Simulation summary

Crystal; Symmetry; Case; Method; Mean outward displacement of first-shell atoms from the defect site [Å]; Maximum atomic displacement in the host lattice [Å]
orthorhombic zirconium titanium germanide (ZrTiGe2); Pmma, #51; neutral titanium vacancy defect (VTi), 32-site supercell; GGA-PBEsol; -0.085; 0.374
chalcopyrite SnCdAs2; -; neutral cadmium-on-arsenic antisite (CdAs), 32-site supercell; GGA-PBEsol; 0.174; 0.367
TiWTa4Al18; Cmmm; neutral Al vacancy (next to 8 Al and 4 Ta), 48-atom cell; GGA-PBEsol; -0.059; 0.143
trigonal gallium aluminum nitride (Ga5AlN6); P31m, #157; neutral nitrogen vacancy defect (VN) (site 1 of 3), 36-site supercell; GGA-PBE; -0.052; 0.083
rhombohedral Zr4CN3; R-3m, #166; neutral carbon vacancy defect (VC), 32-site supercell; GGA-PBE; 0.075; 0.076
HfZrTiN3; P3m1; neutral Ti vacancy, 24-atom cell; GGA-PBEsol; 0.091; 0.094
trigonal intermetallic Pt2Al3; P-3m1, #164; neutral aluminum vacancy defect (VAl) (6-fold site), 30-site supercell; GGA-PBE; -0.034; 0.040
rhombohedral yttrium scandium gallium nitride (YSc2GaN4); R3m, #160; neutral scandium-on-yttrium antisite (ScY), 32-site supercell; GGA-PBE; -0.073; 0.091
monoclinic BiSnSbTe4; C2/m, #12; neutral tin vacancy defect (VSn), 42-site supercell; rVV10; -0.088; 0.166
tetragonal copper gallium aluminum selenide (Cu2GaAlSe4); I-4, #82; neutral copper vacancy defect (VCu) (site 2 of 2), 40-site supercell; GGA-PBEsol; -0.122; 0.127
hexagonal GaInSSe; P-6m2, #187; neutral selenium-on-sulfur antisite (SeS), 32-site supercell; PBE+D3(BJ); 0.038; 0.038
spinel Al2CdS4; -; neutral sulfur vacancy defect (VS), 28-site supercell; DFT-LDA; -0.216; 1.150
tetragonal yttrium scandium indium nitride (Y2ScInN4); I-4m2, #119; neutral yttrium-on-scandium antisite (YSc), 32-site supercell; r²SCAN; 0.061; 0.086
monoclinic indium gallium aluminum nitride (InGa2Al3N6); Cm, #8; neutral indium-on-gallium antisite (InGa) (site 2 of 2), 36-site supercell; GGA-PBE; 0.151; 0.162
tetragonal iridium oxide (IrO2); P42/mnm, #136; neutral oxygen vacancy defect (VO), 24-site supercell; r²SCAN; -0.133; 0.212
1T-NiTe2; P-3m1, #164; neutral nickel-on-tellurium antisite (NiTe), 27-site supercell; GGA-PBE; 0.261; 0.261
bct Sn; I4/mmm, #139; neutral lattice vacancy (VSn), 32-site supercell; GGA-PBEsol; -0.025; 0.266
rhombohedral ruthenium palladium silicide (RuPdSi4); R-3m, #166; neutral ruthenium vacancy defect (VRu), 24-site supercell; GGA-PBEsol; -0.186; 1.375
half-Heusler ScNiSb; F-43m; neutral Sc-on-Ni antisite, 24-atom cell; r²SCAN; 0.168; 0.273
α-Al2O3; -; neutral aluminum vacancy defect (VAl), 40-site supercell; GGA-PBE; 0.163; 0.231
tetragonal copper hafnium antimonide (CuHf2Sb3); P-4m2, #115; neutral antimony vacancy defect (VSb) (8-fold site), 24-site supercell; GGA-PBE; -0.018; 0.090
Ga3Al2AsSb4; Cm; neutral Sb-on-Ga antisite (site 3 of 3), 30-atom cell; GGA-PBEsol; 0.256; 0.275
trigonal indium gallium antimonide (In2GaSb3); P3m1, #156; neutral gallium vacancy defect (VGa), 24-site supercell; GGA-PBE; -0.308; 0.813
orthorhombic GeSiO4; Cmmm, #65; neutral germanium-on-silicon antisite (GeSi), 48-site supercell; GGA-PBE; 0.077; 0.085